DFT results

1. wurtzite aluminium nitride, interstitial vanadium diffusion, path: the lowest for long-range travel within one plane, charge +2: HSE (remark: depends on the cell's size; a rival form or path lies close; the supercell may bias an open shell's anisotropy; not checked against measurements) dE_m/dε for in-plane biaxial strain, (001) plane (ε > 0 in tension) 104 meV/%, smallest signed change in migration barrier per unit tensile strain over all orientations, uniaxial stress along [100] 27 meV/%, maximum strain derivative of the migration barrier over orientations, uniaxial stress along [100] (tensile strain positive) 42 meV/%
2. bare amorphous Al2O3, methoxo(methyl)bis(methylcyclopentadienyl)hafnium adsorbed, 1.11 nm² cell, gas at 10 Pa: transition-state theory on rev-vdW-DF2//r2SCAN+rVV10 (remark: this method missed its lab check on desorption; one patch of a glass that a learned potential made; the adsorbed molecule has a nearly broken bond) log10 of the equilibrium fractional coverage by the intact molecule at 250 °C, ignoring reactions 0.0
3. hydroxylated monoclinic HfO2(-111), with 2.3 terminal OH and 2.3 bridging OH per nm², reaction O-H* + MoF6 → O-MoF5* + HF (first ligand exchange), 1.31 nm² cell: r2SCAN+rVV10 (remark: other bonds change too) TS distance between the H and F atoms that become bonded 1.29 Å, TS distance between the Mo and O atoms that become bonded 2.04 Å, d(O–H) at the TS (bond cleaved) 1.10 Å, d(Mo–F) at the TS (bond cleaved) 2.97 Å, lower bound on the imaginary frequency of the transition state 238 1/cm
4. wurtzite gallium(III) nitride (P6₃mc, hexagonal), Si_N center, charge -1, atom: N with 4 Ga at 1.91 to 1.97 Å, 3.3 Å from the defect: r²SCAN N Bader charge q (ground state) -1.61 e, N Bader charge variation ΔQ with respect to the perfect lattice 0.00 e
5. rutile stannic oxide, Al_Sn center, lowest formation energy configuration for each q: HSE (remark: not checked against measurements) lowest principal value of the elastic dipole tensor for q = -1, EF = E_VBM (positive = expansive) -13.8 eV, P2 (principal elastic dipole components ordered P1 ≤ P2 ≤ P3, positive = expansive), q = -1, EF = E_VBM -9.6 eV, largest elastic dipole eigenvalue at charge -1, Fermi energy at the valence-band maximum (positive if the lattice expands) -7.6 eV
6. an isolated pair of neutral Rh and Hg atoms, lowest electronic state found, relative to the separate atoms: scalar-relativistic Hartree-Fock (remark: not checked against measurements) E_int at R = 0.4 Å 8084.8 eV, E_int at R = 0.45 Å 5627.3 eV, E_int at R = 0.5 Å 4032.4 eV, E_int at R = 0.6 Å 2224.1 eV, E_int at R = 0.7 Å 1285.9 eV, E_int at R = 0.8 Å 755.7 eV
7. V_O + 2 H near the a-Al₂O₃/a-InGaZn₄O₇ interface, 0.4 Å into the a-Al₂O₃ from interface 2: HSE (remark: one site in one model; not checked against measurements) passivation energy gain relative to 2 free H atoms (positive = bound), for charge +1 both with and without the added atoms 3.93 eV
8. amorphous In-Ga-Zn-O (In:Ga:Zn = 1:1:2), O atom (neighbours Ga at 1.81 Å (which has 3 O), Zn at 1.99 Å (4 O), In at 2.10 Å (6 O); 2.8 Å from the defect) at an O vacancy (charge +1; the missing O was bonded to 2 Ga and 1 Zn; nearest metals Ga at 1.5 Å, Ga at 1.8 Å, Zn at 2.0 Å, In at 3.2 Å and Zn at 3.2 Å): r²SCAN (remark: a learned potential made the glass; the structure isn't a minimum in HSE06; this form is never the stable one in HSE06) spin-up minus spin-down s-electron count in the atomic PAW sphere 0.003 electrons, p-projected spin density integrated over the atomic PAW sphere 0.055 electrons
9. Si(100) slab with HF uptake of 0.8 molecules per square nanometre, built from the bare p(2×2) surface with buckled dimers, reaction HF(g) → HF(surface, split or whole), 1.18 nm² surface cell: r2SCAN+rVV10 (remark: this method missed its lab check on metals) mean differential reaction energy over the range from zero to this coverage -3.11 eV
10. SiCl₄ on Si-terminated Mo₃Si(110): detailed balance with unit sticking on optB88-vdW//rev-vdW-DF2 (remark: the same calculation in rev-vdW-DF2 missed its lab check on binding energies) log₁₀ of the desorption rate coefficient in s⁻¹ at 200 °C 10.5, log₁₀ of the desorption rate coefficient in s⁻¹ at 300 °C 11.3, log₁₀ of the desorption rate coefficient in s⁻¹ at 400 °C 11.9
11. cyclo[C(CH2CH3)CH2CH2CHCH] adsorbed on Mo(110): rev-vdW-DF2 net Bader charge of the adsorbate -0.93 e, change in work function due to adsorption of one adsorbate per 1.12 nm² -0.93 eV, largest harmonic frequency of the adsorbed species 3019 1/cm
12. a-InGaZnO₄ (cooling rate 270 K/ps), Zn atom (bonded to 4 O; 3.91 Å from the defect) at an O vacancy (charge +2; the missing O was bonded to 1 In and 2 Ga; nearest metals Ga at 1.6 Å, Ga at 2.1 Å, In at 2.3 Å, In at 3.3 Å and Zn at 3.6 Å): LAK on r2SCAN geometries (remark: such values missed their lab check; a learned potential made the glass; includes a lasting rearrangement of the glass; the sign means little, as η is near 1) ⁶⁷Zn NQCC (C_Q) 33.2 MHz
13. polar orthorhombic (Pca21) HfO2 with Ti on 12.5% of the cation sites, stress-free, one quasi-random Hf28Ti4O64 cell, uniform polarization reversal with oxygen crossing the cation planes, through Pbcm: r2SCAN+rVV10 volume per cation at the transition state 31.82 Å^3, calculated band gap Eg (at the transition state) 3.5 eV
14. bulk NiCl2 (R-3m), etch reaction NiCl2(s) + 2 CH4(g) → Ni(CH3)2(g) + 2 HCl(g): r2SCAN+rVV10 (remark: another spin state is close in energy) overall reaction energy per atom removed 6.26 eV
15. gaseous Co(allyl), name: (allyl)cobalt: binary-encounter-Bethe (BEB) theory on Hartree-Fock orbitals with an ωB97M-V threshold (remark: not checked against measurements; its ionization threshold is unsure; Hartree-Fock's electronic state may differ from DFT's) total electron-impact ionization cross section at the peak 11.3 Å², incident electron energy at maximum ionization cross section 79 eV
16. surface reaction CHCHCHCHCCHC_ads → CCHCHCHCCHC_ads + H_ads on single-crystal Rh(111): optB88-vdW//rev-vdW-DF2 (remark: the same calculation in rev-vdW-DF2 missed its lab check) forward activation barrier from the adsorbed reactant 0.51 eV